Computed values

Stillinger-Weber (force field) predicts that CdHgSe2 [P3m1] (+0.75% uniaxial strain along [1-100]) has a strain energy per atom of 0.316 meV atom⁻¹ and a uniaxial stress σ (positive in tension) of 0.494 GPa.

PBE gives HfZrGe2Se8 [No. 21] (pressure: 2 GPa) a DOS within ~0.4 eV of EF of 0.630 states/eV per atom.

PBE gives In2GaAlO6 [No. 187] ((0001)-plane biaxial strain: +2%, cell clamped out of plane) a strain energy per atom of 11.13 meV atom⁻¹ and an avg. in-plane stress (+ = tension) of 7.289 GPa.

PBE+D3(BJ) predicts that MgH4ZnO4 [No. 10] has a Voigt–Reuss–Hill shear modulus of 37.96 GPa, a VRH Young's modulus of 93.63 GPa and a Voigt-Reuss-Hill Poisson ratio ν_VRH of 0.233.

PBE gives BaZrFe4P4 [No. 12] (+0.8% (100) biaxial strain) an average volume per atom of 15.0 Å³/atom.

PBE predicts that ScAlO3 [C2/c] (at 8 GPa) has a directionally averaged hole effective mass (harmonic mean) of 0.931 m_0.

PBE predicts that rock salt barium selenide has an average high-frequency dielectric constant of 5.298, a zero-frequency electronic refractive index (directional average) of 2.302 and a birefringence Δn (ne − no) of 0.000. Measurements on it find an electronic permittivity of 4.97 (rock-salt) and a refractive index of 2.23 (at 675 nm).

PBEsol predicts that PbSc2ZrO6 [No. 121] has a calculated density of 6.498 g/cc, a mean nearest-neighbour distance of 2.137 Å, a lattice parameter a of 5.499 Å, a length of lattice vector c of 8.185 Å and an avg. NN distance at the Sc site (6 neighbors) of 2.076 Å.